Calculated properties

| Compound | Space group | Case | Functional | Computed band gap [eV] |
|---|---|---|---|---|
| orthorhombic AuNi2Zn | Pmmn, #59 | - | DFT-LDA | 0.00 |
| trigonal CF2Y2 | P-3m1, #164 | - | HSE | 1.96 |
| (100) tetragonal CaIr2ScTa surface | I-4m2, #119 | 8.7 Å film | r²SCAN | 0.00 |
| (101) tetragonal NiPtTa4 surface | P4/mcc, #124 | 7.8 Å film | WC | 0.00 |
| HfTa4Ir5 | P4/mmm | (110) surface, 4.1 Å film | r²SCAN | 0.00 |
| rhombohedral Fe6Ga | R-3m, #166 | - | GGA-PBEsol | 0.00 |
| monoclinic Sn6Te5 | C2/m, #12 | - | HSE | 0.00 |
| (110) monoclinic NPtV3 surface | C2/m, #12 | 10.6 Å film | r²SCAN | 0.00 |